Calculated properties

zinc-blende GeSi, P at an interstitial site, ordered host, defect in charge state -1 by r2SCAN meta-GGA -> shortest P–Si interatomic distance 2.15 Å, radial force constant of the shortest P–Si pair 12.4 eV/Å², shortest P–Ge interatomic distance 2.28 Å, radial force constant of the shortest P–Ge pair 9.4 eV/Å², 2nd shortest P-Si interatomic distance around P 2.39 Å, P–Si stretching force constant for the 2nd nearest Si atom 2.6 eV/Å²